First-principles data

- rhombohedral perovskite lanthanum orthochromite, -1.5% (101̄0) biaxial strain: PBEsol (remark: doubtful) mean electron mass 0.83 m_e